First-principles data

With ωB97M-V/SMD//B3LYP-D4 with no outer waters, we obtain for [Zr(C₇H₅O₂)(OH)₃(H₂O)₂] (solvent: water) (distorted octahedral, singlet, ligand bound by 1 carboxyl O; ligand, in any protonation state: benzoate) a Wiberg bond index between Zr and the carboxyl O of the ligand of 0.46, a minimum Zr–OH Wiberg bond order of 0.85, a highest Wiberg bond index (WBI) between Zr and a hydroxide ligand of 0.90, a minimum Zr–water Wiberg bond order of 0.26 and a largest Zr–water Wiberg bond order of 0.32.